First-principles data

Crystal	Symmetry	System	Theory	Remark	Result	experiment
orthorhombic barium germanate	-	(100) face, 6.8 Å film	hybrid DFT (HSE06)	-	ionisation energy 6.41 eV	-
tantalum monoboride	P2$_{1}$/m	-	DFT (r2SCAN)	-	cell parameter a 3.281 angstrom; unit-cell parameter b 3.157 angstrom; lattice parameter c 4.646 angstrom; mass density 14.14 g/cm3; mean distance to the closest neighbouring atom 2.143 angstrom; average distance d$_{avg}$ from Ta to the 7 nearest atoms 2.427 angstrom	TaB (orthorhombic, Cmcm): density = 14.29 g/cm³ (theoretical density)
VSnO$_{4}$	I4$_{1}$md	(110) face, 13.9 Å film	r2SCAN+D3(BJ)-ATM	-	net magnetization 0.17 μB per atom	-
Y$_{5}$Ge$_{3}$	P6$_{3}$/mcm	Sc substituting for Ge (ScGe), 16.7% Sc	DFT (r2SCAN)	doubtful: the cells may differ in a second way, such as a distortion that only some of them made, so their differences needn't come from the stated change	average distance from the dopant site to its 11 nearest neighbors 3.332 angstrom	-